Simulation summary

Within PET-OMAD-S (machine-learned potential), delta′-LiAl3 in Pm-3m, #221 is found to have a bulk modulus B_0 of 60 GPa.
Within LDA, MoCoCu2 in P4mm, #99 (lattice fixed to that of TiCoCu2) is found to have a DOS within ~0.2 eV of E_F of 1.125 states/eV per atom, a Fermi-surface average of v_F of 1.709 10⁵ m/s and a max. atomic spin moment m_s of 0.000 μ_B.
perovskite KMgF3 (at a pressure of 6 GPa) was studied in HSE06@PBE, where its computed energy gap equals 10.11 eV.
B1 ScN was studied in CHGNet 0.3.0 (machine-learned potential), where its polycrystalline longitudinal sound velocity equals 7.845 km/s, its v_t (polycrystal) equals 3.974 km/s and its elastic-constant Debye temperature T_D equals 586.5 K. Experimentally, it has a Debye temperature of 721 K.
Within PBEsol, hexagonal close-packed Zn (-2.4% isotropic strain within the (0001) plane) is found to have an e-ph resistivity at 300 K (I ∥ ab) of 8.769 μΩ·cm, a ρ_c (phonon-limited, 300 K) of 12.02 μΩ·cm, a total EPC strength λ of 0.724 and an electronic mean free path at T = 300 K of 10.26 nm. Experiment gives unstrained Zn (P63/mmc) a resistivity of 6 μΩ cm (along c, heading says room temperature, text says near 0 C) and an electron–phonon coupling constant of 0.38 (by McMillan's formula, from measured Tc with mu* = 0.13). Experiment gives unstrained Zn (hexagonal, P63/mmc) a resistivity of 5.83 μΩ cm (in the basal plane).
In3BP4 in P-43m was studied in PBEsol, where its bulk modulus B_0 equals 82 GPa.
Within PBEsol, NaInO2 in R-3m, #166 (remark: doubtful: the cell is unstable against strain in DFT) is found to have an elastic constant C11 of 156.9 GPa, an elastic constant C12 of 58.48 GPa, an elastic constant C13 of 41.92 GPa, an elastic constant C33 of 252.9 GPa and an elastic constant C44 of -27.27 GPa.
Within PBEsol on HSE06 bands with spin–orbit coupling, ordered Mg0.5Hg0.5S in P-4m2, #115 (-2% isotropic strain within the (001) plane) is found to have an electron mobility (directional average, 300 K) of 192.0 cm²/(V s), an electron mobility μ_n (avg. in strained plane, T = 300 K) of 186.3 cm²/(V s) and an out-of-plane electron mobility at 300 K under in-plane strain of 203.5 cm²/(V s).